Calculated properties

We ran DFT (r2SCAN) on tetragonal BaPdZnGe2 in I-4m2 and found that its mean Bader basin volume (Ba) is 25.0 Å³, its mean Bader basin volume (Pd) is 21.5 Å³, its mean Bader basin volume (Zn) is 16.0 Å³ and its mean Bader basin volume (Ge) is 22.1 Å³.
When tetragonal ordered Ag3Ta0.5Nb0.5Te4 in P-4m2 is calculated with r2SCAN+rVV10, the field gradient Vzz (Ta) is -0.23 ×10²¹ V/m², the field gradient's asymmetry (Ta) is 0.00, the quadrupole coupling size (Ta) is 17.8 MHz, the highest NQR line (Ta) is 3.80 MHz, the field gradient Vzz (Nb) is 0.051 ×10²¹ V/m² and the field gradient's asymmetry (Nb) is 0.00.
When tetragonal Pd2OF2 in I4_1/amd is calculated with r2SCAN+SOC, the valence spin splitting is 0.00 meV, the valence spin splitting coefficient α is 0.00 eV Å, the conduction spin splitting is 0.00 meV and the conduction spin splitting coefficient α is 0.00 eV Å.
When trigonal Ba2Pd4InGe in P-3m1 is calculated with DFT (r2SCAN), the permittivity at 633 nm (ε1) is -1.9 and the permittivity at 633 nm (ε2) is 8.0.
When orthorhombic Na2Li3FeO4 in Pnnm is calculated with r2SCAN+U, the shear modulus is 47.1 GPa, the Young's modulus is 117 GPa, the Poisson ratio is 0.24, the density is 2.90 g/cm³, the hydrostatic bulk modulus is 74.5 GPa and the universal anisotropy index is 0.18.
When tetragonal Ag2FeGeS4 in I-42m is calculated with DFT (r2SCAN), the electrons per atom (filled shells, Ag 4d) is 9.8, the band centre from the valence band top (filled shells, Ag 4d) is -3.60 eV, the electrons per atom (filled shells, Fe 3d) is 6.4, the band centre from the valence band top (filled shells, Fe 3d) is -2.98 eV, the electrons per atom (filled shells, Ge 4s) is 1.2 and the band centre from the valence band top (filled shells, Ge 4s) is -10.74 eV.
We ran r2SCAN+rVV10 shifted to the HSE06 gap on C12H18CdN2O6 in C2/c and found that its onset of direct absorption at 1 per μm is 4.05 eV, its computed onset above band gap is 0.01 eV, its onset of direct absorption at 10 per μm is 4.05 eV, its direct absorption at 589 nm is 0.00 per μm and its efficiency of an ideal solar cell 0.5 μm thick by direct absorption is 0.0 %.
We ran DFT (r2SCAN) on orthorhombic Hf6Zn5Al in Immm and found that its states at Fermi level with spin-orbit coupling is 0.42 per eV per atom and its cohesive energy with spin-orbit coupling is 4.16 eV/atom.
When CaMnF6 in Fm-3m is calculated with r2SCAN+U, the bulk over shear modulus is 2.51, the longitudinal sound speed is 6.15 km/s, the transverse sound speed is 3.14 km/s, the mean sound speed is 3.51 km/s, the Debye temperature is 410 K and the minimum lattice thermal conductivity is 1.1 W/(m K).
When monoclinic LiPbLaSe3 in P2_1/m is calculated with r2SCAN+rVV10, the electron mass (along b) is 0.67 m_e, the electron mass (at 4° from a) is 1.4 m_e and the electron mass (at 4° from the normal to the ab plane) is 5.6 m_e.
We ran DFT (r2SCAN) on orthorhombic CaAu4Zn in Cmcm and found that its states at the Fermi level per eV per atom of its element (Ca 3d) is 0.35, its states at the Fermi level per eV per atom of its element (Au 5d) is 0.081 and its states at the Fermi level per eV per atom of its element (Zn 3d) is 0.007.
We ran DFT (r2SCAN) on monoclinic Sr2PdP2 in C2/m and found that its shear modulus is 35.5 GPa, its Young's modulus is 89.9 GPa, its Poisson ratio is 0.27, its density is 4.79 g/cm³, its hydrostatic bulk modulus is 63.8 GPa and its universal anisotropy index is 0.36.
We ran DFT (r2SCAN) on monoclinic CuScSnS3 in P2_1/m and found that its hole mass (at 7° from c) is 0.46 m_e, its hole mass (at 7° from the normal to the bc plane) is 0.77 m_e and its hole mass (along b) is 1.7 m_e.
We ran DFT (r2SCAN) on monoclinic Zr2VNi4As4 in Pm and found that its elastic constant (C44) is 85.3 GPa, its elastic constant (C55) is 64.7 GPa, its elastic constant (C66) is 68.8 GPa, its elastic constant (C15) is -8.2 GPa, its elastic constant (C25) is 5.2 GPa and its elastic constant (C35) is -8.0 GPa.
We ran DFT (r2SCAN) on CaY2HfP4 in P2/m and found that its bulk modulus is 91 GPa.
We ran DFT (r2SCAN) on tetragonal ordered CuGa0.5Al0.5Se2 in I-4 and found that its quadrupole coupling size (Al) is 0.312 MHz, its highest NQR line (Al) is 0.094 MHz, its field gradient Vzz (Se) is 14.1 ×10²¹ V/m² and its field gradient's asymmetry (Se) is 0.95.